Simulation summary

## BaAu2Al2 [I4/mmm, no. 139]
r2SCAN meta-GGA results
reflectance at 450 nm: 47 %
reflectance at 550 nm: 69 %
reflectance at 633 nm: 69 %
reflectance at 650 nm: 69 %

## PdGe2 [Fm-3m, no. 225]
r2SCAN meta-GGA results
reflectance at 450 nm: 61 %
reflectance at 550 nm: 63 %
reflectance at 633 nm: 58 %
reflectance at 650 nm: 58 %